According to r2SCAN, ZnSiAsP in I2_12_12_1 has a 44 component of the elastic stiffness tensor in Voigt notation of 70.5 GPa, a 55 component of the elastic stiffness tensor in Voigt notation of 69.3 GPa and a 66 component of the elastic stiffness tensor in Voigt notation of 67.7 GPa.
At the r2SCAN+rVV10 level, Ga3Cl7 (trigallium heptachloride) in Pna2_1 shows a hole eff. mass (a direction) of 2.7 m_0, a hole effective mass along b of 3.3 m_0 and a c-axis hole effective mass of 3.3 m_0.
At the r2SCAN+rVV10 level, UBrCl2 in Cmcm shows a modulus of the U atomic spin moment with SO coupling of 2.63 μB.
At the r2SCAN level, Sc3Ru2 in I4/mmm shows a reflectivity at 450 nm of 40 %, a reflectivity at 550 nm of 46 %, a reflectivity at 633 nm of 52 % and a reflectivity at 650 nm of 53 %.
At the r2SCAN+U level, SrVO3 in I4/mcm shows an electric field gradient Vzz at Sr of 1.69 ×10²¹ V/m², an EFG asymmetry parameter η at the Sr site of 0.00, an unsigned quadrupole coupling constant (QCC) of Sr of 12.4 MHz, a highest-frequency Sr NQR line of 2.07 MHz, an electric field gradient Vzz at V of -3.05 ×10²¹ V/m² and an EFG asymmetry parameter η at the V site of 0.77.
At the r2SCAN level, BiCu2O2(PO4) in Pnma shows a shear modulus of 46.8 GPa, a Young's modulus of elasticity of 123 GPa, a Poisson's ratio of 0.31, a crystal density of 6.44 g/cc, a B of 105 GPa and a Ranganathan–Ostoja-Starzewski anisotropy index of 0.73.
According to r2SCAN, Rh2TiIn in P4/mmm has a number of electrons in occupied 5p states per In atom of 2.2 and a band center ε_5p − EF of occupied In states of -4.02 eV.
According to r2SCAN, Ni2Si (dinickel silicide) in P4/nmm has an electric field gradient Vzz at Si of -2.34 ×10²¹ V/m² and an EFG asymmetry parameter η at the Si site of 0.00.
According to r2SCAN, Cu2MnSe4 in Imma has a mean Bader charge on copper atoms of 0.52 e, a mean Bader charge on manganese atoms of 1.16 e and a mean Bader charge on selenium atoms of -0.55 e.
At the r2SCAN level, Zn2AuInS4 in I-42m shows a number of electrons in occupied 5p states per In atom of 1.6, a number of electrons in occupied 3p states per S atom of 5.0 and a centroid of the occupied S 3p PDOS (E_VBM = 0) of -3.37 eV.
At the r2SCAN level, LiBSe3 in P-1 shows an energy spacing of the two uppermost valence bands of 0.35 eV.
According to r2SCAN, CuP4O11 (copper(II) ultraphosphate) in P-1 has a bulk modulus divided by modulus of rigidity of 1.18, a longitudinal sound velocity of 4.86 km/s, a shear wave velocity of 3.07 km/s, an average acoustic velocity of 3.38 km/s, a θ_Debye of 435 K and a theoretical minimum κL of 1.1 W/(m·K).
At the r2SCAN+U+rVV10 level, KMnTiCl6 in C2/c shows a μ_0M_s of 0.29 T.
According to r2SCAN, Mn7GeN2 in P4/mmm has an average QTAIM atomic volume of Mn of 12.3 Å3, an average QTAIM atomic volume of Ge of 21.1 Å3 and an average QTAIM atomic volume of N of 9.8 Å3.
According to r2SCAN+rVV10, KFeZrSe3 in P2_1/m has a calculated lowest direct bandgap of 0.33 eV.
At the r2SCAN+rVV10 level, BaSr2Bi2 in P-3m1 shows a shear modulus of 12.1 GPa, a Young's modulus of elasticity of 31.2 GPa, a Poisson's ratio of 0.29, a crystal density of 5.54 g/cc, a B of 21.5 GPa and a Ranganathan–Ostoja-Starzewski anisotropy index of 3.0.
At the r2SCAN level, RhIr6Pt in P4/mmm shows an imaginary dielectric function ε2 (interband only) at 0.5 eV of 132, an imaginary dielectric function ε2 (interband only) at 0.75 eV of 75, an imaginary dielectric function ε2 (interband only) at 1 eV of 49, an imaginary dielectric function ε2 (interband only) at 1.25 eV of 42, an imaginary dielectric function ε2 (interband only) at 1.5 eV of 38 and an imaginary dielectric function ε2 (interband only) at 2 eV of 33.
According to r2SCAN, Y2NiAu3 in Pmm2 has an average volume per atom of 20.8 Å³/atom.
At the r2SCAN level, GdCuAl in P-62m shows an imaginary dielectric function ε2 (interband only) at 3 eV of 11 and an imaginary dielectric function ε2 (interband only) at 5 eV of 8.1.
According to r2SCAN, CaPd2SbH in Cmcm has a calculated energy band gap of 0.00 eV.
According to r2SCAN+rVV10, K3Na2TlCl6 in C2/m has a shortest Na–Cl bond length of 2.82 Å, a shortest K–Cl bond length of 2.99 Å and a shortest Tl–Cl bond length of 3.10 Å.
At the r2SCAN level, Sc3MgZn4 in I4/mmm shows a formation energy of -0.37 eV/atom.
At the r2SCAN level, BiCdO3 in R3 shows an effective mass of electrons of 2.10 m_0.
At the r2SCAN level, MgAgIn in I4mm shows a Re(ε) at 633 nm of -9.4 and an ε″(633 nm) of 31.